DFT results

tetragonal Ba2SrIn (#99) by r²SCAN -> ħω_p 2.29 eV, root-mean-square Fermi velocity 5.34 ×10⁵ m/s, resistivity–mean free path product (ρλ) 52.3 ×10⁻¹⁶ Ω m², minimum plasma energy ħω_p 0.27 eV, ωp,max 2.80 eV, best-axis ρλ 35.0 ×10⁻¹⁶ Ω m²